Computed values

crystal & space group & functional & remark & top zone-centre optical mode [1/cm] \\
\hline
LuAc2AlO6 & Fm-3m & r²SCAN & without LO-TO splitting & 776 \\
Ag$_{2}$TaVO$_{6}$ & #26 & r²SCAN & without LO-TO splitting & 909 \\